The ligand transfer F* + SiHCl(CH3)2 → H* + SiFCl(CH3)2, which hands H to a top Al atom (originally bonded to 6 F) on sixfold-coordinated site on the α-AlF3 (01-12) surface (A = 1.92 nm² per surface cell) was studied in r²SCAN+rVV10, where its r(H–Al) for the newly formed bond, product equals 1.57 angstrom.